Simulation summary

Compound; System; Method; Remark; W 4f7/2 BE (vs. EF, one-point calibration to experiment) [eV]; W 4f7/2 binding energy shift relative to the substrate peak [eV]
W(110) slab with a p(2×1) array of O adatoms in threefold-coordinated hollows (½ monolayer); "surface W atom (bonded to 2 O, H and 10 W; 1.2 Å below the adsorbate-free surface's top heavy atom) beside the adsorbed product of the step H2O → OH* + H* (H2O dissociates at a bond to H), at a coverage of 0.88/nm²"; PBEsol ΔSCF on r2SCAN+rVV10 geometries; "its lab check passed, but had no case like this; the product may have lower forms"; 31.72; 0.33